Computed values

DFT (PBEsol) gives a sheet of WMoS4 (remark: doubtful: it includes the strain energy of another functional's geometry) a formation energy of -0.94 eV per atom.
PW91 gives MnFe (space group #221) a N(E) within ~0.2 eV of EF of 1.021 states/eV per atom, a mean Fermi speed of 3.315 10⁵ m/s, an electron spin polarization in an energy window around EF of 55.75 % and a highest spin moment of any atom of 1.582 μB.
HSE06@PBE gives a two-dimensional structure of hafnium oxide (on the lattice of PtO2) a theoretical Eg of 6.63 eV.
DFT (PBEsol) predicts that CuIn2AsS2 (space group I-4m2) has a ρ of 5.176 g/cm3, an average distance from each atom to its closest neighbor of 2.429 Å, a lattice parameter along the a axis of 4.075 Å, a unit-cell parameter c of 16.70 Å and a mean distance between the arsenic site and the 4 closest atoms of 2.585 Å.
DFT (PBEsol) gives LuRe6Sn6 (space group #191) a mean atomic volume of 18.4 Å³/atom.
DFT-LDA predicts that copper thiochromite (space group #12) (remark: not the ground state; doubtful: it includes the strain energy of another functional's geometry) has a formation energy of -0.62 eV per atom.
DFT (PBE) gives BaP2 (space group #191) (remark: doubtful) a mean Fermi speed of 4.763 10⁵ m/s.
DFT (PBEsol) predicts that Zn2SSe (space group #156) (at 1.5 GPa) has a mean atomic volume of 20.4 Å³/atom.
DFT (PBEsol) gives BaSr2Sn3O9 (space group P4/mmm) (-3% biaxial strain in the (001) plane) a mean atomic volume of 13.1 Å³/atom.
TPSS predicts that Cs2SnBr3I3 (space group #160) has a formation energy of -1.21 eV per atom.
PBEsol+D3 predicts that NaLiMg2F6 (space group Amm2) (-2% biaxial strain in the (100) plane) has an E_strain of 3.657 meV atom⁻¹ and a mean in-plane normal stress in the tension-positive convention of -3.085 GPa.
DFT (PBEsol) predicts that tetragonal perovskite SRO (space group #140) (-0.75% biaxial strain in the (001) plane) has a lattice parameter along the a axis of 5.447 Å, a unit-cell parameter c of 7.961 Å, a ρ of 6.654 g/cm3, an average distance from each atom to its closest neighbor of 2.080 Å, a minimum first-shell distance around Sr of 2.524 Å and a maximum distance from Sr to its first-shell neighbors of 3.042 Å. When unstrained SrRuO3 (orthorhombic, Pnma) is measured, the density is 6.484 g/cm³.
DFT (PBE) gives NaYOS (space group #25) a me* of 0.46 mₑ.
DFT (PBE) gives CrFeAs2 (space group #164) a N(E) within ~0.2 eV of EF of 0.639 states/eV per atom, a mean Fermi speed of 3.487 10⁵ m/s, an electron spin polarization in an energy window around EF of 40.43 % and a highest spin moment of any atom of 2.385 μB.
DFT (PBEsol) predicts that InAl3N4 (space group #156) (at 8 GPa) (remark: without LO-TO splitting) has a highest Γ-point phonon frequency of 845 cm-1.
SevenNet-l3i5 (machine-learned potential) predicts that Fe2SSe (space group P4mm) (remark: doubtful: it includes the strain energy of another functional's geometry) has a formation energy of -0.41 eV per atom.